Calculated properties

CaCu5-type LaCu5 (space group P6/mmm)
functional: r2SCAN with spin–orbit coupling
remark: not checked against measurements; the phonons aren't converged
electron-phonon coupling constant λ: 0.514
transport electron-phonon coupling constant λ_tr (along a): 0.503
transport electron-phonon coupling constant λ_tr (along c): 0.596
logarithmic average phonon energy ω_log: 10.8 meV